{"compound": "Al4SbP3", "space_group": "P-43m", "system": "Si substituting for Sb, 1 in 4", "method": "PBEsol", "a-axis lattice constant [Å]": 5.613, "mean dopant-site bond length (CN = 4) [Å]": 2.394, "ΔV/V (per-atom volumes) [%]": -1.504}
{"compound": "orthorhombic Pb2ZrTiO6", "space_group": "No. 25", "system": "Sb incorporated on the Pb sublattice, substitution level 1/8", "method": "PBEsol", "a-axis lattice constant [Å]": 4.017, "length of lattice vector b [Å]": 7.986, "unit-cell parameter c [Å]": 4.237, "mean dopant-site bond length (CN = 8) [Å]": 2.582, "ΔV/V (per-atom volumes) [%]": 0.042}